DFT results

According to PET-OMat-S (machine-learned potential), tetragonal Zr-Ir-Ni compound ZrIr2Ni in P4/mmm, no. 123 has a bulk elastic modulus of 238 GPa. According to DFT (PBEsol), rhombohedral ordered SnSi1.5Ge0.5C2 in R3m, no. 160 has a bulk elastic modulus of 138 GPa. At the HSE06 hybrid DFT level, tetragonal Ca-Pt-Au compound CaPtAu2 in P4/mmm, no. 123 shows a bulk elastic modulus of 112 GPa. According to DFT (PBEsol), tetragonal ZnNiP (zinc nickel phosphide) in P4/nmm, no. 129 has a bulk elastic modulus of 143 GPa. According to DFT (PBEsol), Hg5S3Se2 in R3m has a bulk elastic modulus of 56 GPa. According to SevenNet-l3i5 (machine-learned potential), rhombohedral CdInSbSe in R3m, no. 160 has a bulk elastic modulus of 41 GPa. At the PET-MAD-S 1.6 (machine-learned potential) level, tetragonal Y-Lu-Ru-In compound YLu5Ru4In2 in I4/mmm, no. 139 shows a bulk elastic modulus of 95 GPa. At the EAM (force field) level, trigonal Ta-W compound Ta2W7 in P-3m1, no. 164 shows a bulk elastic modulus of 282 GPa. According to DFT (PBEsol), AlTlBi2 in I-42d has a bulk elastic modulus of 36 GPa. According to BEEF-vdW, PtGe2 in Fm-3m has a bulk elastic modulus of 101 GPa. According to MACE-MPA-0+D3(BJ) (machine-learned potential), orthorhombic YAuOS in Cmme, no. 67 has a bulk elastic modulus of 90 GPa. At the PET-OMat-S (machine-learned potential) level, tetragonal Ag-Cu-Al compound Ag4CuAl5 in P4/mmm, no. 123 shows a bulk elastic modulus of 92 GPa.